gallium nitride (GaN), fluorine in an interstitial position complexed with a magnesium substitutional on gallium (F<sub>i</sub>–Mg<sub>Ga</sub>), charge -1, spin 1/2, about Cs symmetry, nucleus: Ga with 4 N at 1.89 to 1.96 Å, 1.89 Å from the atom with the most spin
functional: PBEsol on HSE06 geometries
remark: the isotropic part lacks core polarization
isotropic hf interaction constant a of ⁶⁹Ga: -81.8 MHz
axial hyperfine coupling constant b of ⁶⁹Ga (with A∥ = a + 2b): 2.92 MHz